DFT results

[HSE] beta-zirconium monosilicide, under biaxial strain of +2% in the (010) plane (remark: doubtful): ⟨v_F⟩ = 5.022 10⁵ m/s
[GGA-PBEsol] ZnRh2In (space group Fm-3m) (remark: doubtful): ⟨v_F⟩ = 6.729 10⁵ m/s
[HSE] ZrAuGe2 (space group P4/mmm): ⟨v_F⟩ = 8.199 10⁵ m/s
[HSE12] tetra-auricupride (AuCu), -2.4% [001] uniaxial strain (remark: doubtful): ⟨v_F⟩ = 12.92 10⁵ m/s
[LDA (VWN)] Y2PdAg (space group P4/mmm): ⟨v_F⟩ = 5.495 10⁵ m/s
[WC] PdNiAuIn (space group Pmmm), -1% biaxial strain in the (001) plane (remark: doubtful): ⟨v_F⟩ = 4.028 10⁵ m/s
[LDA] WAl2Cu (space group P4/mmm) (remark: doubtful): ⟨v_F⟩ = 6.042 10⁵ m/s
[r²SCAN] B2 MnPd (space group Pm-3m), under biaxial strain of +2.4% in the (001) plane (remark: not the ground state; doubtful): ⟨v_F⟩ = 6.868 10⁵ m/s, strain energy per atom = -7.170 meV/atom
[r²SCAN] PdAuSn (space group I4mm), on the lattice of AgAuSn (remark: doubtful): ⟨v_F⟩ = 9.347 10⁵ m/s
[r2SCAN+D3(BJ)] vulcanite copper monotelluride: ⟨v_F⟩ = 7.615 10⁵ m/s
[HSE] Pt2CdAl (space group P4/mmm) (remark: doubtful): ⟨v_F⟩ = 9.544 10⁵ m/s
[r²SCAN] PdAuSn2 (space group P-3m1) (remark: doubtful): ⟨v_F⟩ = 10.17 10⁵ m/s